- wurtzite zinc selenide: r²SCAN+rVV10 bulk modulus 68 GPa; vs observed: ZnSe (F-43m): bulk modulus = 64.57 GPa
- BaAu<sub>2</sub>Ge<sub>2</sub> (space group I4/mmm, No. 139): r2SCAN bulk modulus 71 GPa
- VW (space group Cmmm, No. 65): r2SCAN bulk modulus 256 GPa
- Ca<sub>2</sub>Pt<sub>2</sub>Ge (space group C2/c, No. 15): r2SCAN bulk modulus 85 GPa
- Cd31Be8RhTe40 (space group P1): r²SCAN+rVV10 bulk modulus 46 GPa
- LiSr<sub>2</sub>ReN<sub>4</sub> (space group P2<sub>1</sub>/m, No. 11): r2SCAN bulk modulus 83 GPa
- Rb4SrCl6 (space group R-3c): r²SCAN+rVV10 bulk modulus 17 GPa
- NaSmCoWO<sub>6</sub> (space group P2<sub>1</sub>, No. 4): r²SCAN+rVV10 bulk modulus 150 GPa
- MoRu<sub>2</sub> (space group C2/m, No. 12): r2SCAN bulk modulus 306 GPa
- CsHgTe (space group Immm, No. 71): r2SCAN bulk modulus 16 GPa
- Y<sub>2</sub>HfS<sub>5</sub> (space group Pnma, No. 62): r²SCAN+rVV10 bulk modulus 95 GPa
- Li<sub>3</sub>YN<sub>2</sub> (space group Ia-3, No. 206): r2SCAN bulk modulus 86 GPa